Within r²SCAN, a calcium substitutional on barium (6-fold site) in barium chromate(V) in R-3m, No. 166 (1/6 substitution) is found to have a cell parameter a of 5.699 Å, a c-axis lattice parameter of 21.07 Å, a ⟨d$_{NN}$⟩ (dopant site, 6-fold coordination) of 2.547 Å and a lattice volume change on a per-atom basis of -2.767 %.